compound; space group; theory; result
rhombohedral MoSiC2; #160; sX-LDA; "density of states within about 0.2 eV of the Fermi level 0.247 states/eV per atom; mean Fermi velocity 4.251 10⁵ m/s"
orthorhombic GeSiO4; #65; N12; volume 8.4 Å³ per atom